Crystal & Space group & Case & Theory & Remark & Result & measured \\
\hline
ordered In0.8Al0.2P & Imm2 & - & PBEsol & - & harmonic mean of the directional hole effective masses 0.185 mₑ; arithmetic mean of the Voigt and Reuss shear moduli 34.56 GPa; modulus of elasticity (Hill average) 89.10 GPa; maximum zone-centre phonon frequency ω_max of the modelled cell 412.9 1/cm; polycrystalline Poisson's ratio ν (Hill average) 0.289; empirical Vickers hardness estimate 5.219 GPa & - \\
HfZrZnIn & P4mm & - & PET-OMAD-S (machine-learned potential) & without LO-TO splitting & highest optical phonon frequency at Γ 202 1/cm & - \\
HfPtNiCu & F-43m & - & r2SCAN & - & DOS within ~0.2 eV of EF 0.569 states/eV per atom; mean carrier speed at the Fermi energy 5.421 10⁵ m/s & - \\
InGa4As3Sb2 & R3m & - & PBEsol & - & elastic-constant Debye temperature TD 271.2 K & - \\
AlB2-type MgB2 & P6/mmm & - & PBEsol & without LO-TO splitting & highest optical phonon frequency at Γ 691 1/cm & - \\
AgGaSO5 & C2/c & - & r2SCAN & - & average electron effective mass 0.41 mₑ & - \\
TaIrPtZn & I-4m2 & - & HSEsol & - & calculated bandgap energy 0.00 eV & - \\
ordered Si0.5Ge0.5 & R3 & P = 7.5 GPa & GFN1-xTB (tight binding) & - & calculated bandgap energy 0.00 eV & Si0.5Ge0.5 (alloy, amorphous): optical gap 1.43 eV (film, hydrogenated a-Si,Ge:H, about 50 at.% Ge, magnetron sputtered, Tauc plot) \\